An O atom (neighbours Ga at 1.84 Å (which has 4 O), Ga at 1.88 Å (4 O), Ga at 1.98 Å (5 O), In at 2.53 Å (6 O); 2.4 Å from the defect) at an O vacancy (charge +2; the missing O was bonded to 1 In, 2 Ga and 1 Zn; nearest metals In at 2.1 Å, Zn at 2.3 Å, Ga at 2.4 Å, Ga at 2.4 Å and In at 2.8 Å) in a-InGaZnO (In:Ga:Zn = 1:3:2) was studied in LAK with a full core hole on r2SCAN geometries (remark: such values missed their lab check; a learned potential made the glass), where its shift of the onset of the O K-edge absorption (relative to the same atom without the defect) equals 0.41 eV and its shift of the centroid of the O K-edge absorption (relative to the same atom without the defect) equals -0.53 eV.
An O atom (neighbours Zn at 1.98 Å (which has 4 O), In at 2.11 Å (6 O), In at 2.18 Å (6 O), In at 2.19 Å (5 O); 2.28 Å from the defect) at an O vacancy (charge +2; the missing O was bonded to 3 In and 1 Zn; nearest metals In at 2.2 Å, In at 2.4 Å, In at 2.4 Å, Zn at 2.9 Å and Ga at 3.5 Å) in a-InGaZnO (In:Ga:Zn = 2:1:1) was studied in r2SCAN with a full core hole (remark: such values missed their lab check; a learned potential made the glass; includes a lasting rearrangement of the glass), where its shift of the onset of the O K-edge absorption (relative to the same atom without the defect) equals -0.02 eV and its shift of the centroid of the O K-edge absorption (relative to the same atom without the defect) equals -0.19 eV.